Simulation summary

| Formula | Symmetry | Case | Theory | Calculated E<sub>g</sub> (direct) [eV] |
|---|---|---|---|---|
| C<sub>6</sub>H<sub>8</sub>B<sub>2</sub>O<sub>4</sub> | P-1 | +2.4% biaxial strain in (010), no Poisson relaxation | r2SCAN+D4 | 3.801 |
| C10H22Cl4Se2Sn | C2/c | - | r2SCAN+D3(BJ) | 3.246 |
| MgPbSeTe | Pmn2<sub>1</sub> | - | SCAN | 1.730 |
| Al<sub>4</sub>ZnAs<sub>4</sub>S | R3m | - | HSE06 hybrid DFT | 2.343 |
| Mg2Zn4Se5Te | Cm | +1% biaxial strain in the (100) plane | GW (G₀W₀@r2SCAN) | 2.441 |
| C7H6N4Se3 | P-1 | - | r2SCAN+D4 | 1.850 |
| C<sub>4</sub>H<sub>11</sub>NO<sub>2</sub>Te | Pmn2<sub>1</sub> | - | GW (G₀W₀@HSE06) | 6.155 |
| ordered Si<sub>0.3</sub>Ge<sub>0.7</sub> | I-4m2 | uniaxial strain ∥ [100]: +1.6% | MGGAC | 0.848 |
| TiGeO4 | I41/amd | on the lattice of ZrGeO4 | DFT (PBEsol) | 2.422 |
| HfAg<sub>2</sub>Rb<sub>2</sub>Se<sub>4</sub> | C222 | - | evGW0@PBEsol | 3.174 |
| GaAlBSb3 | Cm | - | M06-SX | 1.094 |
| HfGeSi<sub>2</sub>O<sub>8</sub> | P3 | biaxial ε<sub>∥</sub> = +0.8%, (0001) plane | HSE06@PBE | 6.445 |